DFT results

According to DFT-PBEsol, cubic RhLiCu₄ (space group F-43m) (remark: without LO-TO splitting) has an ω_max(Γ) of 392 1/cm.

According to optB88-vdW, cubic TiNiCuAl (space group F-43m) (at 8 GPa) has a lowest q = 0 optical phonon frequency ν_opt (minus sign if imaginary) of 146.2 1/cm.

At the DD-r²SCANH level, tetragonal CSi₉ (space group I-4) shows a computed bandgap of 1.28 eV.

At the DFT-HSE06 level, monoclinic RbKZnSn (space group P2₁/m) shows a computed bandgap of 0.67 eV.

At the rSCAN level, MoSiGe (space group P3212) (at 9 GPa) (remark: doubtful: the gap is so narrow that the bands may be crossed or inverted) shows a computed Eg^dir of 0.582 eV.

According to optPBE-vdW, orthorhombic Ti₃NiN (space group Cmcm) has an average volume per atom of 12.9 Å³ per atom.

According to MACE-MPA-0 (machine-learned potential), hexagonal CaYPd₄In₂ (space group P-6m2) has a K0 of 59 GPa.

At the HSEsol level, CrTaAs2 (space group P-3m1) shows an average volume per atom of 16.9 Å³ per atom.

At the DFT-r2SCAN level, cubic CaYCdAg (space group F-43m) shows a computed bandgap of 0.00 eV.

According to DFT-r2SCAN, rhombohedral ordered AlP₀.₁₂₅As₀.₆₂₅Sb₀.₂₅ (space group R3m) has a directional harmonic mean hole mass ⟨1/mh*⟩⁻¹ of 0.298 mₑ.

At the DFT-HSE06 level, trigonal Cu₂ZrP₂ (space group P-3m1) shows an average volume per atom of 15.5 Å³ per atom.

At the DFT-PBEsol level, trigonal CaInVF₆ (space group P312) shows a lowest q = 0 optical phonon frequency ν_opt (minus sign if imaginary) of 45.40 1/cm.

According to DFT-HSE06, tetragonal LaPd₂B₂C (space group I4/mmm) has a computed bandgap of 0.00 eV. Measurements on it find a band gap of 0 eV (LuNi2B2C type, a metal, no gap).

According to vdW-DF2, hexagonal NiTaP₂ (space group P6₃/mmc) has an average volume per atom of 15.4 Å³ per atom.

At the r²SCAN+D3(BJ) level, orthorhombic ordered Ba₀.₇₅Ca₀.₂₅Te (space group Cmmm) shows an average volume per atom of 40.4 Å³ per atom.

At the DFT-HSE06 level, monoclinic AgZnAlS₃ (space group Cm) shows a crystal density of 3.918 g/cm^3, a ⟨dNN⟩ of 2.307 Å, an a of 12.96 Å, a unit-cell edge length b of 3.804 Å, a c of 5.667 Å and a conventional unit cell angle β of 115.9 deg.

At the MACE-MPA-0 (machine-learned potential) level, trigonal ordered In₀.₅Al₁.₅NAs (space group P3m1) shows an average volume per atom of 17.8 Å³ per atom.

At the B3PW91 level, tetragonal ordered BeSe₀.₅Te₀.₅ (space group I-42d) (+0.75% biaxial strain in the (100) plane) shows a computed Eg^dir of 3.466 eV.

At the PBE0 level, orthorhombic titanium orthosilicate (TiSiO₄) (space group Cmmm) shows a computed Eg^dir of 3.430 eV.

According to DFT-HSE06, trigonal Y₃AsBi₂ (space group P-3m1) has a DOS near EF (about ±0.2 eV) of 0.117 states/eV per atom, a VRH shear modulus G of 40.91 GPa, a Young's modulus (Voigt–Reuss–Hill average) of 101.4 GPa, an elastic tensor component C11 of 114.6 GPa, an elastic tensor component C12 of 33.57 GPa and an elastic tensor component C13 of 45.47 GPa.

At the SCAN level, LaPbSbO6 (space group P312) (+2% biaxial strain in the (11-20) plane) shows a strain energy per atom of 5.690 meV atom⁻¹ and an average in-plane stress (tensile positive) of 3.186 GPa.

According to SevenNet-l3i5+D3(BJ) (machine-learned potential), trigonal GeAlSbSe (space group P3m1) has a VRH shear modulus G of 10.51 GPa, a Young's modulus (Voigt–Reuss–Hill average) of 25.91 GPa, an elastic tensor component C11 of 60.47 GPa, an elastic tensor component C12 of 27.11 GPa, an elastic tensor component C13 of 5.64 GPa and an elastic tensor component C33 of 9.66 GPa.

According to DFT-r2SCAN, Ti8PbGe3 (space group Imm2) (at 5 GPa) has an a of 4.517 Å, a unit-cell edge length b of 10.75 Å, a c of 7.843 Å, a crystal density of 7.046 g/cm^3, a ⟨dNN⟩ of 2.600 Å and a shortest bond length from Ge to its first coordination sphere of 2.532 Å.

According to optB86b-vdW, cubic CaLiScIn (space group F-43m) has an average volume per atom of 24.2 Å³ per atom.